{"compound": "bare Rh(111)", "system": "reaction Ru(EtCp)2 → C14H17Ru* + H* (by C-H scission; Ru(EtCp)2 = bis(ethylcyclopentadienyl)ruthenium) at a full inhibitor layer of butanethiol (bound by BuSH → C4H9S* + ½ H2; 7.0 per nm²), less one molecule per cell,, 0.99 nm² cell", "method": "r2SCAN+rVV10", "remark": "r2SCAN+rVV10's magnetism here may be an artefact; the reference layer relaxed to a lower form", "Bader net atomic charge of the reacting Rh at the saddle point [e]": 0.09, "Bader net atomic charge of the reacting C at the saddle point [e]": -0.13, "Bader net atomic charge of the reacting H at the saddle point [e]": 0.01}